Computed values

According to r²SCAN, PrAu2In4 (Pnma) has a real relative permittivity (n² − k²) at 633 nm of -2.0 and an imaginary permittivity ε″ at 633 nm of 33.
At the r²SCAN level, MgCrB4 (P6/mmm) shows a real relative permittivity (n² − k²) at 633 nm of 3.3 and an imaginary permittivity ε″ at 633 nm of 15.
At the r²SCAN level, Ta2Ni5 (Ibam) shows a real relative permittivity (n² − k²) at 633 nm of 2.8 and an imaginary permittivity ε″ at 633 nm of 32.
At the r²SCAN level, Y8CSe4S3 (R-3m) shows a real relative permittivity (n² − k²) at 633 nm of -3.2 and an imaginary permittivity ε″ at 633 nm of 5.0.
At the r²SCAN level, SrY3S4 (Cmmm) shows a real relative permittivity (n² − k²) at 633 nm of -4.2 and an imaginary permittivity ε″ at 633 nm of 1.3.
At the r²SCAN level, CaNi2Si (P63/mmc) shows a real relative permittivity (n² − k²) at 633 nm of -2.5 and an imaginary permittivity ε″ at 633 nm of 9.8.
According to r²SCAN, LaCr2Si2C (P4/mmm) has a real relative permittivity (n² − k²) at 633 nm of 7.1 and an imaginary permittivity ε″ at 633 nm of 17.
At the r²SCAN level, ScZrGa (P63/mmc) shows a real relative permittivity (n² − k²) at 633 nm of 2.3 and an imaginary permittivity ε″ at 633 nm of 18.